First-principles data

P42/nmc-phase HfO2 with 6.25% Al and 6.25% Gd cation substitution, compensated by vacancies on 3.12% of the O sites, fully relaxed, single Hf28Al2Gd2O62 SQS by r2SCAN+rVV10 (remark: the tetragonal cell is distorted, and is tetragonal only on average) => mean Born effective charge of Al 3.13 e, mean Born effective charge of Hf 5.15 e, mean Born effective charge of Gd 4.02 e, mean Born effective charge of O -2.56 e